Crystal  Space group  Case  Method  Remark  Result
zincblende zinc(II) selenide  -  migration of the chromium interstitial, doubly positive, unpaired electrons: 4  HSE  this method missed its lab check  activation energy for 3D migration 0.76 eV
B1 strontium monotelluride  -  (100) surface plane, terminated by SrTe over SrTe  r2SCAN+rVV10  -  direction-averaged surface stress (tensile positive) 0.6 N/m
antiperovskite SrPt₃P  -  (100) surface plane, terminated by a half-occupied layer of SrPtP over 2 Pt  r²SCAN  -  vacuum work function 3.9 eV
tetragonal BeSnP₂  I4̄2d  praseodymium on the tin site (Pr_{Sn})  r2SCAN with HSE06 band edges  further charges may be stable  N_unpaired (excluding 4f, q = 0) 1; N_unpaired (excluding 4f, q = -1) 0.00
cubic tetranickel nitride  Pm3̄m  (111) surface plane, terminated by 4 Ni over N  r²SCAN  -  vacuum work function 5.0 eV
TeSe2  R-3m  (10-110) surface, ending in Se over Se, Te and Se  r2SCAN+rVV10  -  surface energy σ 0.3 J/m²
Pb2ZrTiO6  P4mm  (110) surface, ending in ZrTiO4 over Pb2O2, from the bulk band edges  HSE  -  electron affinity χ 2.2 eV
tetragonal FeCo₃Al₂  P4/mmm  (100) surface plane, terminated by FeAl₂ over 3 Co  r²SCAN  -  vacuum work function 3.8 eV